TiSi2 (Cmcm), Pd migration by the vacancy mechanism, on Si's site, paired with a vacancy of Si, axes a < c < b by RPBE on r2SCAN geometries (remark: not checked against measurements) -> binding energy of the solute–vacancy pair (positive values mean binding) -0.19 eV
trinickel silicide (Pm3̄m), vacancy-mediated migration of calcium, on Ni's site, paired with a vacancy of Ni by optB86b-vdW on r2SCAN geometries (remark: not checked against measurements; the host rearranges differently round the pair and the lone vacancy; in the lowest pair an atom of Si has filled the Ni vacancy and left its own site empty) -> binding energy of the solute–vacancy pair (positive values mean binding) 1.24 eV
ruthenium monosilicide (Pm3̄m), vacancy-mediated migration of rhenium, on Si's site, paired with a vacancy of Si by optB86b-vdW on r2SCAN geometries (remark: not checked against measurements; may not be converged with the cell's size) -> binding energy of the solute–vacancy pair (positive values mean binding) 0.32 eV
titanium monosilicide (Pnma), vacancy-mediated migration of zinc, on Si's site, paired with a vacancy of Si, axes b < c < a by optB86b-vdW on r2SCAN geometries (remark: not checked against measurements) -> binding energy of the solute–vacancy pair (positive values mean binding) -0.03 eV